With DFT-PBEsol, we obtain for the (110) surface of V9Mo2 in C2/m (11.9 Å film) a theoretical bandgap of 0.0 eV.
Calculations on Ge on the Sn site (site 2 of 2) in Sn2PtS3Se3 in P3m1 (1 in 8) with HSE06+D3(BJ) yield a substitutional energy of 0.9 eV.
With DFT (r2SCAN), we obtain for Ca2PtPd (110) in Fm-3m (9.7 Å film) a ⟨dNN⟩ of 2.902 Å, a film thickness measured between the outermost atomic centers of 7.609 Å and a separation of the closest pair of atoms of 2.869 Å.
Calculations on Zr2TiO4 in Fmmm with DFT-PBEsol yield a density of states within about 0.4 eV of the Fermi energy of 0.337 states/eV per atom and an E_mix (ref. Ti3O4 and Zr3O4, both I4/mmm) of 29.16 meV/atom.
Calculations on Pt2CuIn4 in R-3m with r2SCAN+SOC (remark: doubtful: it includes the strain energy of another functional's geometry) yield a heat of formation of -0.4 eV atom⁻¹.
With r2SCAN+rVV10, we obtain for BaMnF4 (010) in Cmc2_1 (15.1 Å film) (remark: not the ground state) a maximum site-projected spin moment of 4.381 μ_B.
Calculations on Pd5SnSe2 in I4/mmm with DFT (r2SCAN) yield a density of states within about 0.2 eV of the Fermi energy of 0.406 states/eV per atom.
Calculations on a neutral Ca-on-Ga antisite defect (site 2 of 3) in Ca2Cu3ZnGa4 in P-4m2 (30-atom cell, from the pure elements) with DFT (r2SCAN) yield a formation energy E_f of 1.3 eV.